GGA-PBEsol gives the band of the umbrella of CH3 bonded to C (one mode per cell) at the reacting site after the step EtSH → SEt* + H* (EtSH dissociates at a bond to H) on bare Ru(0001) surface (simulation cell of 1.0 nm²) (remark: such values missed their lab check in r2SCAN+rVV10; the product may have lower forms) a vibrational frequency in the harmonic approximation of 1331 1/cm.

HSE gives an As–H defect pair (As_Si–H_i) in α-quartz SiO2 in P3221 (μ_tot(q = +1) = 1 μB, μ_tot(q = 0) = 0 μB, q = +1 in a metastable atomic configuration) (remark: it has rearranged away from the named sites; one charge is never the lowest (negative U); such energies were too low in their lab check) a vertical PL energy, conduction band electron captured by the defect at q = +1 of 4.81 eV, a vertical optical transition energy for electron ionization at q = 0 of 7.68 eV, a classical (Franck-Condon) emission energy for radiative hole capture at charge 0 of 0.15 eV and a vertical excitation energy from the VBM to the defect level, initial charge state +1 of 3.02 eV.

HSE06 on r2SCAN geometries predicts that a Zn atom (bonded to 4 O at 1.89 to 1.99 Å) in amorphous InGaZnO4 of low density (5.53 g/cm³) (defect-free, quenched sample 6) (remark: such values missed their lab check; a learned potential made the glass) has a ⁶⁷Zn NQCC (C_Q) of 31.4 MHz.

RPBE//rev-vdW-DF2 predicts that N atom transfer from adsorbed CH2N to the Al-terminated θ-CuAl2(001) surface, leaving CH2* (remark: not checked against measurements) has a ΔrE for separately adsorbed species of -0.92 eV.

r²SCAN predicts that Ni at the Ir(111)/TiN(111) coincidence interface with Ti-terminated TiN (substitutional at the Ir site under greatest compression, 1.02 nm² per solute, 16:13 supercell matching, rotation 13.9°, in-plane strain in TiN of 0.8% and 0.8%) (remark: not checked against measurements; an idealized interface, with no sites tried inside the TiN) has a segregation energy ΔE_seg from a bulk Ir substitutional site (negative if bound) of -0.25 eV.

rev-vdW-DF2 predicts that the reaction SiHOCH(CH2N(CH3)2)(CH3)* → dmap* + SiH* on Ni/Si-terminated NiSi(010) (axes b < a < c) (dmap: 1-dimethylamino-2-propoxide) has an O-Si bond length in the transition state (breaking bond) of 2.11 Å, an imaginary frequency of the transition state (magnitude, rigid slab) of 50 1/cm, a net charge on the adsorbate at the saddle point (Bader partitioning) of -0.42 e and a zero-point energy correction to the forward activation energy of 0.00 eV.

r²SCAN predicts that a Mg–vacancy defect pair (Mg_Al–Vac_N) in w-AlN (most stable geometry for each charge state) (remark: not checked against measurements) has an Ω_rel at q = 0 of 2.7 Å^3, a biaxial strain coefficient of the formation energy, (001) plane, tensile strain positive, charge state q = 0 of -74 meV/%, a rate of change of the formation energy with uniaxial-stress tensile strain along [100], q = 0, lowest value over orientations of -28 meV/% and a dE_f/dε for uniaxial stress ∥ [100] (ε > 0 in tension, q = 0, max. over orientations) of -22 meV/%.

HSE06 on r2SCAN+rVV10 geometries gives a substrate-free HfO2 film 2 cation layers thick, cut parallel to the (111) plane of the cubic Fm-3m crystal (clean surface) (remark: not checked against measurements; the k-mesh can miss a band edge) a mean ionization potential (IP) of the top and bottom surfaces of 7.93 eV, an E_vac − E_CBM averaged over both faces of 1.73 eV and a calculated energy gap (counting any surface states) of 6.20 eV.